Computed values

L12 Pd3Ti, keeping the TiZn3 lattice by PBEsol+SOC (remark: doubtful) -> density of states within about 0.2 eV of the Fermi energy 0.350 states/eV per atom, average vF 2.379 10⁵ m/s
ZrTaC2 (space group R-3m), +1.2% uniaxial strain along [0001] by r2SCAN+rVV10 -> density of states within about 0.2 eV of the Fermi energy 0.267 states/eV per atom, average vF 7.768 10⁵ m/s
LaCrGe2 (space group Cmcm), +2.25% shear strain between [100] and [001] by WC -> density of states within about 0.2 eV of the Fermi energy 0.581 states/eV per atom, spin polarisation of the electronic states near the Fermi level -12.02 %, maximum local spin moment 3.290 μB
ScGe2GaTe5 (space group P3m1) by WC -> density of states within about 0.2 eV of the Fermi energy 0.372 states/eV per atom
V3Cr3Ga2 (space group Pmm2) by DFT (PBEsol) -> density of states within about 0.2 eV of the Fermi energy 1.040 states/eV per atom
OsZnSrO4 (space group I4mm), pressure: 3 GPa by DFT (PBE) -> density of states within about 0.2 eV of the Fermi energy 0.421 states/eV per atom
NiRu2Fe2 (space group I4mm) by DFT (PBEsol) -> density of states within about 0.2 eV of the Fermi energy 1.263 states/eV per atom, spin polarisation of the electronic states near the Fermi level -18.32 %, maximum local spin moment 2.528 μB
NbBiSe4 (space group P-4m2) by DFT (PBE) (remark: doubtful) -> density of states within about 0.2 eV of the Fermi energy 0.331 states/eV per atom
isoferroplatinum (FePt3) by DFT (PBEsol) -> density of states within about 0.2 eV of the Fermi energy 1.091 states/eV per atom, average vF 3.216 10⁵ m/s, spin polarisation of the electronic states near the Fermi level -37.81 %, maximum local spin moment 3.276 μB [expt.: ordered moment 3.3 μB (Cu3Au type, for Fe, atomically ordered, neutron diffraction)]
NiVSi (space group F-43m) by DFT (PBE) -> density of states within about 0.2 eV of the Fermi energy 1.318 states/eV per atom, average vF 1.433 10⁵ m/s, spin polarisation of the electronic states near the Fermi level 79.16 %, maximum local spin moment 0.729 μB
TaSTe (space group R3m) by DFT-LDA -> density of states within about 0.2 eV of the Fermi energy 0.976 states/eV per atom, average vF 2.192 10⁵ m/s
FePtPdNi (space group Pmmm), +2% uniaxial strain along [010] by DFT (PBE) -> density of states within about 0.2 eV of the Fermi energy 0.802 states/eV per atom, average vF 3.168 10⁵ m/s, spin polarisation of the electronic states near the Fermi level -57.99 %, maximum local spin moment 3.295 μB, E_strain 2.921 meV per atom, stress along the uniaxial loading direction (positive for tension) 3.337 GPa
Nb2Cu3Ag (space group R-3m) by DFT-LDA -> density of states within about 0.2 eV of the Fermi energy 1.663 states/eV per atom
IrZrP2 (space group P4/nmm) by DFT (PBEsol) -> density of states within about 0.2 eV of the Fermi energy 0.420 states/eV per atom
MoPbS4 (space group Cmmm) by DFT (PBEsol) -> density of states within about 0.2 eV of the Fermi energy 0.454 states/eV per atom
PtTi3Si4 (space group Pm) by SCAN -> density of states within about 0.2 eV of the Fermi energy 0.566 states/eV per atom
RbCs (space group P4/mmm) by DFT (PBE) -> density of states within about 0.2 eV of the Fermi energy 0.985 states/eV per atom, average vF 4.555 10⁵ m/s
NbMoGe2Si2 (space group F222), -1.5% uniaxial strain along [100] by DFT (PBE) -> density of states within about 0.2 eV of the Fermi energy 0.465 states/eV per atom, E_strain 3.239 meV per atom, stress along the uniaxial loading direction (positive for tension) -4.539 GPa
WTaTe8 (space group P422), -0.5% axial strain in the [001] direction by r2SCAN meta-GGA -> density of states within about 0.2 eV of the Fermi energy 0.308 states/eV per atom
CoCu2Au (space group F-43m) by r2SCAN+rVV10 -> density of states within about 0.2 eV of the Fermi energy 0.379 states/eV per atom, average vF 8.792 10⁵ m/s, spin polarisation of the electronic states near the Fermi level -26.20 %, maximum local spin moment 2.018 μB
NbHfPb2O6 (space group P4/mmm), -3% [100] uniaxial strain, lateral dimensions fixed by DFT (PBE) -> density of states within about 0.2 eV of the Fermi energy 0.365 states/eV per atom, E_strain 14.05 meV per atom, stress along the uniaxial loading direction (positive for tension) -11.28 GPa
AgY (space group Cmcm), keeping the CaAg lattice by r2SCAN meta-GGA -> density of states within about 0.2 eV of the Fermi energy 1.043 states/eV per atom, average vF 3.405 10⁵ m/s
VTiCN (space group P4/mmm), +1% axial strain in the [001] direction by DFT (PBEsol) -> density of states within about 0.2 eV of the Fermi energy 0.534 states/eV per atom, average vF 4.872 10⁵ m/s, stress along the uniaxial loading direction (positive for tension) 6.533 GPa
PtRuMn6C2 (space group P4/mmm) by DFT (PBE) (remark: doubtful) -> density of states within about 0.2 eV of the Fermi energy 0.647 states/eV per atom, spin polarisation of the electronic states near the Fermi level 24.63 %, maximum local spin moment 3.359 μB